Calculated properties

Formula, System, Method, Remark, Result
4-layer stack of BN in Ab Ca Ac Cb stacking, "sites labeled bottom to top, uppercase for anions and lowercase for cations", HSE06 on r2SCAN+rVV10 geometries, not checked against measurements, site-averaged electrostatic potential difference φ_2 − φ_1 (layers indexed bottom to top) -88.5 mV; site-averaged electrostatic potential difference φ_3 − φ_2 (layers indexed bottom to top) -0.1 mV; site-averaged electrostatic potential difference φ_4 − φ_3 (layers indexed bottom to top) 88.7 mV
6-monolayer-thick MoSe2 film with AbA/BcB/CaC/AbA/BcB/CaC stacking order, "sites labeled bottom to top, uppercase for anions and lowercase for cations", HSE06 on r2SCAN+rVV10 geometries, not checked against measurements, site-averaged electrostatic potential difference φ_2 − φ_1 (layers indexed bottom to top) -38.8 mV; site-averaged electrostatic potential difference φ_3 − φ_2 (layers indexed bottom to top) -48.2 mV; site-averaged electrostatic potential difference φ_4 − φ_3 (layers indexed bottom to top) -48.7 mV; site-averaged electrostatic potential difference φ_5 − φ_4 (layers indexed bottom to top) -48.8 mV; site-averaged electrostatic potential difference φ_6 − φ_5 (layers indexed bottom to top) -54.8 mV
5-layer stack of MoS2 in AbA BaB CbC BcB CbC stacking, "sites labeled bottom to top, uppercase for anions and lowercase for cations", LDA, not checked against measurements, site-averaged electrostatic potential difference φ_2 − φ_1 (layers indexed bottom to top) 15.4 mV; site-averaged electrostatic potential difference φ_3 − φ_2 (layers indexed bottom to top) 81.2 mV; site-averaged electrostatic potential difference φ_4 − φ_3 (layers indexed bottom to top) -0.6 mV; site-averaged electrostatic potential difference φ_5 − φ_4 (layers indexed bottom to top) -12.9 mV
a 5-layer stack of WSe2 in AbA CaC AbA BaB AbA stacking, "sites lettered from the bottom, anions in capitals", rev-vdW-DF2 with spin-orbit coupling, not checked against measurements, site-averaged electrostatic potential difference φ_2 − φ_1 (layers indexed bottom to top) 59.7 mV; site-averaged electrostatic potential difference φ_3 − φ_2 (layers indexed bottom to top) -50.6 mV; site-averaged electrostatic potential difference φ_4 − φ_3 (layers indexed bottom to top) -1.4 mV; site-averaged electrostatic potential difference φ_5 − φ_4 (layers indexed bottom to top) -9.3 mV
5-layer stack of WS2 in AbA CaC AbA BaB AcA stacking, "sites labeled bottom to top, uppercase for anions and lowercase for cations", rev-vdW-DF2 with spin-orbit coupling, not checked against measurements, site-averaged electrostatic potential difference φ_2 − φ_1 (layers indexed bottom to top) 68.0 mV; site-averaged electrostatic potential difference φ_3 − φ_2 (layers indexed bottom to top) -60.3 mV; site-averaged electrostatic potential difference φ_4 − φ_3 (layers indexed bottom to top) -0.8 mV; site-averaged electrostatic potential difference φ_5 − φ_4 (layers indexed bottom to top) -67.7 mV
"a stack of α-In2Se3-type In2S3 (fourfold side up), α-In2Se3-type In2S3 (fourfold side down) and α-In2Se3-type In2S3 (fourfold side down) (bottom to top) in AcBbA BaAcB AbBcA stacking", "sites lettered from the bottom, anions in capitals", optB86b-vdW, "not checked against measurements; rough, as the gap is nearly or fully closed", site-averaged electrostatic potential difference φ_2 − φ_1 (layers indexed bottom to top) 126.6 mV; site-averaged electrostatic potential difference φ_3 − φ_2 (layers indexed bottom to top) -1163.2 mV
3-layer stack of α-In2Se3 (fourfold side down) in AbBcA CbBaC AbBcA stacking, "sites labeled bottom to top, uppercase for anions and lowercase for cations", r2SCAN+rVV10, "not checked against measurements; rough, as the gap is nearly or fully closed", site-averaged electrostatic potential difference φ_2 − φ_1 (layers indexed bottom to top) -862.1 mV; transferred electron density Δn from layer 1 (lower) to layer 2 (upper) -11.16 ×10¹² cm⁻²; site-averaged electrostatic potential difference φ_3 − φ_2 (layers indexed bottom to top) -837.8 mV; transferred electron density Δn from layer 2 (lower) to layer 3 (upper) -11.87 ×10¹² cm⁻²
"stack of α-In2Se3-type Ga2Se3 (fourfold side down), α-In2Se3-type Ga2Se3 (fourfold side down) and α-In2Se3-type Ga2Se3 (fourfold side up) (bottom to top) in AbBcA BcCaB CbAaC stacking", "sites labeled bottom to top, uppercase for anions and lowercase for cations", HSE06 on r2SCAN+rVV10 geometries, not checked against measurements, site-averaged electrostatic potential difference φ_2 − φ_1 (layers indexed bottom to top) -1268.4 mV; site-averaged electrostatic potential difference φ_3 − φ_2 (layers indexed bottom to top) 25.8 mV